- ScHfAl4 [F-43m], neutral Sc-on-Al antisite, 48-atom host supercell: r2SCAN+SOC electronic density of states near the Fermi level (within about 0.4 eV) 0.432 states/eV per atom